DFT results

With r2SCAN+U, we obtain for O5 V2 Zr1 in Cc, no. 9 a density of 5.22 g/cm3 and an E_hull (compound itself excluded from the hull) of 28 meV atom⁻¹.
With DFT-r2SCAN, we obtain for Ru2Cu3 in P-3m1 an enthalpy of formation of 0.04 eV per atom.
Calculations on Ag1 Cu1 F3 in P-1, no. 2 with r2SCAN+U yield a density of 6.10 g/cm3 and an E_hull (compound itself excluded from the hull) of 0 meV atom⁻¹.
Calculations on O7 S1 Ti2 in P2/c, no. 13 with r2SCAN+rVV10 yield a total magnetic moment per atom of 0.00 μ_B/atom.
With DFT-r2SCAN, we obtain for the (011) facet of Cr1 S1 in P6_3/mmc, no. 194 a surface energy γ of 0.60 J/m2.
Calculations on O4 V3 in I4_1md, no. 109 with r2SCAN+U yield a ferromagnetic stabilization energy relative to the lowest competing magnetic order of -68.4 meV per magnetic atom.
With DFT-HSE06, we obtain for Na4Ga2S5 in P21/c a cell volume per atom of 22.3 Å^3/atom.
Calculations on O7 Ru1 Ta2 in Cm, no. 8 with r2SCAN+rVV10 yield a total magnetic moment per atom of 0.00 μ_B/atom.
Calculations on Ge1 Mg1 P4 Sc2 in Pm, no. 6 with r2SCAN+rVV10 yield a cell volume per atom of 20.2 Å^3/atom.
Calculations on Bi1 O5 Sc2 in P1, no. 1 with the learned potential PET-MAD, at its own relaxed structure and not DFT's yield a V0 (MLIP-relaxed structure) of 13.02 Å^3/atom, a MLIP formation energy (MLIP-relaxed structures) of -2.751 eV per atom and an energy relative to competing phases from a machine-learning potential at its own optimized geometries of 84 meV atom⁻¹.
Calculations on the (110) surface of ScPd2Ga in Fm-3m with DFT-r2SCAN yield a surface energy γ of 1.28 J/m2.
With DFT-PBEsol, we obtain for Hf1 N4 O4 Sc7 in P4/mmm, no. 123 an enthalpy of formation of -2.60 eV per atom.
With r2SCAN+rVV10, we obtain for Ga1 Ni1 Te2 in R-3m, no. 166 an enthalpy of formation of -0.30 eV per atom.
Calculations on FrDy2AlO5 in R-3c with DFT-r2SCAN (remark: 4f levels left out) yield a calculated E_gap of 4.89 eV.
With r2SCANh, we obtain for Cr1 Nb12 O9 in I4mm, no. 107 a cell volume per atom of 13.3 Å^3/atom.
With r2SCAN+U, we obtain for alpha-NiMoO4 in C2/m, no. 12 an enthalpy of formation of -1.74 eV per atom. Experimentally, NiMoO4 (C2/m) has a formation enthalpy of -251.3 kcal/mol, or -1.816 eV/atom (298 K).
Calculations on Al1 In1 O5 Sr2 in Pnma, no. 62 with DFT-r2SCAN yield an enthalpy of formation of -2.76 eV per atom.
Calculations on Po2 Sb2 Se1 in R-3m, no. 166 (start: HSE06) with G0W0@HSE06 with spin-orbit coupling yield a classification margin from one-shot GW of 0.62 eV, an E_inv (G0W0, negative for inverted bands) of -0.90 eV and a lasting inversion energy E_inv at the G_0W_0 level of -0.62 eV.
With r2SCAN+U, we obtain for Fe11 O30 V8 in P-1, no. 2 an enthalpy of formation of -2.02 eV per atom.
Calculations on Co8 Sc5 Sn3 in Pm-3m, no. 221 with DFT-r2SCAN yield a total magnetic moment per atom of 0.00 μ_B/atom.
Calculations on C4 I5 K2 Pt2 Rb7 in P2_1/m, no. 11 with r2SCAN+rVV10 yield a total magnetic moment per atom of 0.00 μ_B/atom.
Calculations on Co1 Pd5 Te2 V1 in I4mm, no. 107 with DFT-r2SCAN yield a density of 9.33 g/cm3, an E_hull (compound itself excluded from the hull) of 80 meV atom⁻¹, a cohesive energy Ec of 4.07 eV per atom and a DOS at the Fermi level of 0.68 per eV per atom.
Calculations on MnFe5 in P63mc (double counting: fixed, bands: r2scan, kelvin: 600) with r2SCAN+DMFT at 600 K with a fixed double counting yield a magnetic-ion character at the poorer band edge in DMFT, set to 0 if gapless or if a wide band determines the gap of 0.00 % and a mean long-time local moment on manganese in dynamical mean-field theory of 3.40 μ_B.
Calculations on ScCoNi3As4 in R3m with r2SCAN+rVV10 yield a density of 7.13 g/cm3, an E_hull (compound itself excluded from the hull) of 87 meV atom⁻¹, a cohesive energy Ec of 4.52 eV per atom and a DOS at the Fermi level of 0.55 per eV per atom.